Simulation summary

tetragonal Ge6Rh4Sc [I-42m]
functional: r²SCAN
electron occupation of the 3d subshell per scandium atom: 1.7
mean energy of the filled scandium 3d states measured from the Fermi level: -2.65 eV
electron occupation of the 4d subshell per rhodium atom: 8.4
mean energy of the filled rhodium 4d states measured from the Fermi level: -3.73 eV
electron occupation of the 4s subshell per germanium atom: 1.4
mean energy of the filled germanium 4s states measured from the Fermi level: -9.36 eV

hexagonal Mo2S4Se2W [P-6m2]
functional: r2SCAN+rVV10 shifted to the HSE06 gap
n⊥c (λ = 589 nm): 4.64
index of refraction along c at a wavelength of 589 nm: 3.19

trigonal HfOZr [P3m1]
functional: r²SCAN
free-carrier plasma frequency: 4.24 eV
rms band velocity at the Fermi level: 6.72 ×10⁵ m/s
ρλ: 18.8 ×10⁻¹⁶ Ω m²
smallest intraband plasma frequency: 3.53 eV
largest principal plasma frequency: 5.39 eV
ρλ along the most favorable axis: 12.8 ×10⁻¹⁶ Ω m²

orthorhombic CuMnPt3 [Cmcm]
functional: r²SCAN
Mn 3d PDOS at EF (states/eV/Mn atom): 0.29
Pt 5d PDOS at EF (states/eV/Pt atom): 0.47
Cu 3d PDOS at EF (states/eV/Cu atom): 0.19

monoclinic Cr2Li3PaSe6 [C2/m]
functional: r²SCAN
mean energy of the filled selenium 4p states measured from the Fermi level: -3.61 eV

monoclinic Na2PSSe2 [C2/m]
functional: r²SCAN
r2SCAN band gap without spin-orbit coupling: 2.32 eV

orthorhombic AsIn3Se3 [Pmn21]
functional: r2SCAN+rVV10
bulk modulus K: 32 GPa

Ca5InGa4 [P4/mmm]
functional: r²SCAN
stiffness coefficient c11: 60.0 GPa
stiffness coefficient c12: 30.2 GPa
stiffness coefficient c13: 32.7 GPa
stiffness coefficient c33: 58.1 GPa
stiffness coefficient c44: 44.5 GPa
stiffness coefficient c66: 44.2 GPa